| crystal | symmetry | case | method | formation energy [eV per atom] | experiment |
|---|---|---|---|---|---|
| NaFePt2O6 | P21/m | - | r²SCAN+U | -1.11 | - |
| Ce2In | P63/mmc | - | r2SCAN | -0.41 | - |
| sodium iron arsenide (NaFeAs) | No. 189 | - | r2SCAN | -0.23 | - |
| Rh2As3 | Pbcn | - | PBE | -0.32 | - |
| B32O27S14 | No. 1 | - | r²SCAN+rVV10 | -1.72 | - |
| sodium yttrium zinc fluoride (NaYZnF6) | No. 146 | - | PBE | -3.17 | - |
| thallium copper palladium chloride (Tl2CuPdCl6) | No. 11 | - | r²SCAN+rVV10 | -0.91 | - |
| CaEu4Cl4F6 | I4/mmm | - | r2SCAN | -3.64 | - |
| LiSr2Mg intermetallic | No. 225 | - | r2SCAN | -0.01 | - |
| francium titanium fluoride (Fr2TiF6) | No. 186 | - | HSE06 | -3.38 | - |
| tin fluoride (SnF4) | No. 98 | - | PBE | -2.32 | SnF4 (I4/mmm): formation enthalpy = -1188 kJ/mol (298.15 K) |
| calcium iron boride (CaFe4B4) | No. 86 | - | r2SCAN | -0.26 | - |
| lanthanum yttrium zirconium silicide (La2YZr2Si4) | No. 14 | - | r2SCAN | -0.82 | - |
| magnesium silver arsenide (MgAgAs) | No. 216 | no spin | r2SCAN | -0.26 | - |
| lanthanum molybdenum oxide (La2MoO6) | No. 121 | - | r²SCAN+rVV10 | -3.12 | - |
| potassium indium sulfide (KInS2) | No. 140 | - | HSEsol | -1.05 | - |
| Zr2FeAl3 intermetallic | No. 166 | - | PBE | -0.47 | - |
| SrSiF6 | No. 148 | - | PBE | -3.50 | - |
| Pd5Au2Hg intermetallic | No. 139 | - | PBE | -0.08 | - |
| Cs3AuF6 | C2/m | - | PBEsol | -2.09 | - |
| Pd2GaSn intermetallic | No. 194 | - | r2SCAN | -0.53 | - |
| CuK4O2I2 | No. 69 | - | r²SCAN+rVV10 | -1.39 | - |
| zinc-blende MgSe | No. 216 | - | PBEsol | -1.21 | MgSe (NaCl type (B1), Fm-3m): formation enthalpy = -272 kJ/mol (298 K) |
| AgBe2BO3F2 | No. 155 | - | r2SCAN | -2.58 | - |